Q: What does r²SCAN give for a Ga dopant on an Al site (site 3 of 4) in monoclinic ordered Sc<sub>0.5</sub>Al<sub>0.5</sub>N (Pm, No. 6) (1 out of 8)?
A: The substitution energy is 1.95 eV.

Q: What does Stillinger-Weber (force field) give for hexagonal Zn<sub>3</sub>S<sub>2</sub>Te (P6<sub>3</sub>mc, No. 186)?
A: The volume is 22.9 Å³ per atom.

Task: estimate the HSE result for the (110) surface of ScIrCoGa (F-43m) (10.7 Å film) (remark: doubtful: it includes the strain energy of another functional's geometry).
Answer: surface energy 1.15 J/m²

Task: estimate the GGA-PBEsol result for a neutral vacant Ga site (site 6 of 7) in triclinic InGa<sub>7</sub>As<sub>2</sub>Sb<sub>6</sub> (P1, No. 1) (32-atom supercell, referenced to the pure elements) (remark: doubtful).
Answer: formation energy 2.23 eV

Task: estimate the HSE06+D3(BJ) result for a 2D slab of orthorhombic ordered InSe<sub>0.5</sub>S<sub>0.5</sub> (Imm2, No. 44) (layer count 1).
Answer: calculated band gap 2.56 eV

Q: What does r²SCAN give for Nb substituting for Ta (site 2 of 3) in Li2Ta3N5 (C2/m) (5.56% Nb)?
A: The lattice constant a is 9.840 Å, the lattice constant b is 4.198 Å, the lattice constant c is 9.633 Å, the mean distance from the doped site to its 6 nearest neighbours is 2.200 Å and the change in volume per atom is 0.291 %.

Q: What does MACE-MPA-0 (machine-learned potential) give for Pb substituting for Ag in AgHg2AlS4 (I-42m) (1 in 5)?
A: The substitution energy is 0.22 eV.

Q: What does N12 give for a neutral O interstitial in Mn3PtN (P-4m2) (40-atom cell)?
A: The density of states within about 0.4 eV of the Fermi level is 0.898 states/eV per atom, the spin polarisation near the Fermi level is 6.85 %, the net spin moment of the cell is 1.592 μB and the largest spin moment on one atom is 3.233 μB.

Task: estimate the r²SCAN result for orthorhombic ordered Ba<sub>0.25</sub>Sr<sub>0.75</sub>O<sub>2</sub> (Fmmm, No. 69).
Answer: volume 15.9 Å³ per atom

Task: estimate the HSE result for the trigonal La<sub>2</sub>Pt<sub>2</sub>SbP(11-20) surface (P3m1, No. 156) (thickness t = 8.8 Å).
Answer: calculated smallest direct gap 0.532 eV

Q: What does r²SCAN give for the (100) surface of Cs2MoOF5 (I4mm) (6.4 Å film)?
A: The largest spin moment on one atom is 0.534 μB.

Task: estimate the GGA-PBEsol result for an As dopant on a Sn site (site 3 of 8) in triclinic ordered Sn<sub>0.5</sub>Ge<sub>0.4375</sub>Si<sub>0.0625</sub> (P1, No. 1) (1 out of 16).
Answer: density of states within about 0.4 eV of the Fermi level 0.201 states/eV per atom

Task: estimate the HSE result for the orthorhombic Ca<sub>2</sub>MgPd<sub>2</sub>(100) surface (Immm, No. 71) (thickness t = 10.8 Å).
Answer: density of states within about 0.2 eV of the Fermi level 0.352 states/eV per atom

Q: What does GGA-PBEsol give for a neutral O vacancy (site 1 of 2) in Ba2AgB2O6 (C2/m) (66-atom cell)?
A: The density of states within about 0.4 eV of the Fermi level is 0.116 states/eV per atom.

Task: estimate the r2SCAN+SOC result for a neutral vacant Pt site (next to 2 Cu and 10 Pt) in tetragonal Pt<sub>8</sub>Cu (I4/mmm, No. 139) (27-atom cell, Pt-rich growth conditions) (remark: doubtful: it includes the strain energy of another functional's geometry).
Answer: formation energy 1.04 eV

Task: estimate the GGA-PBEsol result for orthorhombic ordered BaSe<sub>0.5</sub>Te<sub>0.5</sub> (Pmmn, No. 59).
Answer: bulk modulus 36 GPa